Calculated properties

At the DFT-HSE06 level, In4AsPSb2 [I-4] shows an average electron effective mass of 0.03 m_e.

According to DFT-HSE06, Cu2GaAsSe4 [I-42m] has an average electron effective mass of 0.49 m_e.

At the mBJ level, ZnAlNO [Pca21] shows an average electron effective mass of 0.36 m_e.

At the DFT-PBEsol level, Na4Li4HfSnO8 [P-1] shows an average electron effective mass of 0.45 m_e.